Simulation summary

monoclinic HfO2 [P21/c, monoclinic], Co-for-Hf substitution (Co_Hf), net spin moment: 5 μB for charge 0, 4 μB for charge -1 | DD-r2SCAN (remark: the same atoms are lower as another defect; such values missed their lab check) | effective vibrational energy ħΩ of the charge 0 state along the 0/-1 configuration coordinate 27 meV | relaxation energy in charge state -1, from the equilibrium geometry of charge state 0 1.38 eV | Huang–Rhys factor on the q = -1 potential energy surface, starting from the q = 0 structure 41 | effective vibrational energy ħΩ of the charge -1 state along the 0/-1 configuration coordinate 29 meV | 0 K emission peak width (FWHM) for capture of a CBM electron by the 0 charge state 0.54 eV